Calculated properties

[DFT-r2SCAN] F2O2Rb3 in Immm, No. 71: avg. Bader vol. (Rb) = 26.2 Å3, avg. Bader vol. (O) = 16.4 Å3, avg. Bader vol. (F) = 19.0 Å3